Relaxed structures from a DFT study of H at the Σ5 (210)[001] symmetric tilt grain boundary in fcc Al

They can include metastable forms and reference structures, such as a clean host or a free molecule. Learned potentials proposed many of the starting structures, and made any amorphous part.

A bicrystal and its third vector (Al160H), relaxed in r2SCAN:
161
Lattice="9.9866 4.4662 -0.0098 0 8.9323 -0.0034 -0.0239 -0.0113 29.7445" pbc="T T T"
Al 2 0.925 0.004
Al 0.002 5.389 0.013
Al 3.998 5.393 0.003
Al 7.994 5.392 0.005
Al 5.994 9.859 0.005
Al 2.003 3.571 1.278
Al 6 3.572 1.281
Al 0.007 8.038 1.287
Al 4.003 8.039 1.278
Al 7.995 8.04 1.276
Al 0.008 1.775 1.982
Al 2.004 6.241 1.98
Al 5.999 6.241 1.984
Al 4.002 10.706 1.988
Al 7.996 10.707 1.984
Al 0.007 4.471 2.935
Al 4.002 4.471 2.923
Al 7.998 4.473 2.925
Al 2.004 8.937 2.923
Al 6.001 8.938 2.928
Al 2.006 2.659 3.866
Al 0.009 7.126 3.874
Al 4.004 7.125 3.864
Al 8 7.126 3.864
Al 6.003 11.592 3.866
Al 0.009 0.893 4.727
Al 2.005 5.36 4.723
Al 6.002 5.359 4.725
Al 4.003 9.824 4.726
Al 8.001 9.824 4.728
Al 0.01 3.569 5.632
Al 4.004 3.572 5.632
Al 2.006 8.037 5.632
Al 6.002 8.035 5.631
Al 8.001 12.502 5.631
Al 2.007 1.776 6.531
Al 0.011 6.242 6.541
Al 4.006 6.243 6.529
Al 8 6.243 6.531
Al 6.004 10.708 6.529
Al 2.007 4.458 7.427
Al 6.005 4.459 7.433
Al 0.011 8.924 7.433
Al 4.005 8.923 7.434
Al 8.002 8.922 7.433
Al 0.01 2.67 8.339
Al 4.01 2.67 8.329
Al 2.007 7.139 8.334
Al 6.006 7.14 8.338
Al 8.001 11.603 8.334
Al 0.009 5.343 9.244
Al 8.002 5.345 9.241
Al 4.011 5.351 9.228
Al 2.008 9.809 9.235
Al 6.008 9.807 9.234
Al 2.014 3.564 10.107
Al 6.009 3.558 10.136
Al 4.005 8.02 10.143
Al 0.007 8.02 10.154
Al 8.01 8.017 10.155
Al 0.015 1.787 11.023
Al 2.004 6.256 10.998
Al 6.008 6.258 11.008
Al 4.022 10.719 10.986
Al 7.997 10.715 11.003
Al 7.992 4.433 11.948
Al 4.016 4.458 11.923
Al 2.005 8.907 11.943
Al 6.004 8.906 11.944
Al 0.012 4.449 11.951
Al 2.056 2.689 12.79
Al -0.006 7.132 12.891
Al 3.997 7.138 12.889
Al 8.002 7.134 12.911
Al 5.988 11.605 12.875
Al 0.005 0.85 13.616
Al 2.006 5.345 13.589
Al 5.996 5.338 13.602
Al 4.006 9.804 13.596
Al 7.975 9.817 13.603
H 1.088 2.325 14.232
Al 3.999 3.517 14.881
Al 1.964 7.966 14.88
Al 5.955 7.972 14.885
Al 9.892 8.065 14.926
Al 7.955 12.434 14.878
Al 1.946 5.298 16.147
Al 3.931 9.795 16.149
Al 5.945 5.318 16.155
Al 9.912 5.293 16.168
Al 7.921 9.8 16.163
Al 1.94 2.646 16.907
Al 3.942 7.116 16.856
Al 7.939 7.121 16.872
Al 5.937 11.586 16.876
Al 9.939 11.571 16.872
Al 3.942 4.422 17.815
Al 7.931 4.416 17.823
Al 1.943 8.877 17.811
Al 5.93 8.886 17.806
Al 9.927 8.889 17.809
Al 1.943 6.225 18.744
Al 5.936 6.231 18.747
Al 9.928 6.227 18.748
Al 3.941 1.762 18.754
Al 7.936 10.698 18.754
Al 1.943 3.531 19.618
Al 5.933 3.529 19.619
Al 3.94 7.994 19.609
Al 7.931 7.998 19.612
Al 9.933 12.461 19.616
Al 3.94 5.32 20.516
Al 7.934 5.319 20.517
Al 1.944 9.783 20.515
Al 5.938 9.785 20.515
Al 9.933 9.785 20.52
Al 3.94 2.647 21.421
Al 1.944 7.112 21.416
Al 5.938 7.112 21.416
Al 9.931 7.114 21.408
Al 7.935 11.579 21.418
Al 1.945 4.434 22.321
Al 5.937 4.434 22.32
Al 3.943 8.899 22.318
Al 7.936 8.899 22.319
Al 9.934 13.365 22.307
Al 1.944 1.751 23.223
Al 3.943 6.219 23.222
Al 7.936 6.218 23.222
Al 5.938 10.685 23.222
Al 9.935 10.685 23.223
Al 3.942 3.547 24.126
Al 1.945 8.012 24.121
Al 5.94 8.013 24.121
Al 9.933 8.013 24.112
Al 7.937 12.48 24.121
Al 1.946 5.337 25.026
Al 5.94 5.337 25.028
Al 9.935 5.336 25.016
Al 3.943 9.802 25.027
Al 7.937 9.803 25.026
Al 1.945 2.637 25.888
Al 3.944 7.102 25.887
Al 7.938 7.103 25.887
Al 5.94 11.568 25.887
Al 9.937 11.57 25.886
Al 3.945 4.449 26.827
Al 7.94 4.45 26.825
Al 1.947 8.915 26.823
Al 5.942 8.915 26.826
Al 9.938 8.916 26.825
Al 1.948 6.22 27.769
Al 5.942 6.219 27.768
Al 9.939 6.219 27.758
Al 3.946 10.685 27.768
Al 7.94 10.685 27.767
Al 5.943 3.55 28.478
Al 1.947 3.552 28.475
Al 3.946 8.018 28.475
Al 7.942 8.018 28.473
Al 9.936 12.484 28.474
